Computed values

Within PBEsol ΔSCF on r2SCAN+rVV10 geometries, a surface Ir atom (bonded to O and 9 Ir, and to C of the adsorbate; 1.0 Å below the adsorbate-free surface's top heavy atom) beside reacted CoCp(CO)2 (split into C6H5CoO (on Ir) and CO (on Ir)) on Ir(111), with a quarter layer of O in fcc hollows (2×2) (coverage 0.98 per nm²) (remark: its lab check passed, but had no case like this; other products may be lower) is found to have an Ir 4f7/2 binding energy (referenced to the Fermi level, calibrated to one measured line) of 60.93 eV and an Ir 4f7/2 binding energy shift relative to the substrate peak of 0.13 eV.